N diffusion into the Sc-terminated ScSi(010) surface, axes c < a < b, the most weakly bound atom of an adsorbed layer of 10.3 N atoms/nm² (6 per cell), with the others left on the surface, from its most stable site up to 2.15 Å deep to that 2.15 to 4.3 Å deep
functional: r2SCAN+rVV10 on rescaled rev-vdW-DF2 geometries
remark: not checked against measurements
energy barrier for the entire pathway, neglecting zero-point vibrational energy: 1.54 eV

amorphous Ga-Zn mixed oxide with a molar Ga-to-Zn ratio of 5:1, Ga atom (bonded to 4 O; 3.65 Å from the defect) at an O vacancy (charge 0; the missing O was bonded to 2 Ga and 1 Zn; nearest metals Ga at 1.2 Å, Ga at 1.6 Å, Zn at 2.5 Å, Ga at 3.1 Å and Ga at 3.3 Å)
functional: HSE06 on r2SCAN geometries
remark: such values missed their lab check; a learned potential made the glass
C_Q (e²qQ/h) of ⁷¹Ga: -23.2 MHz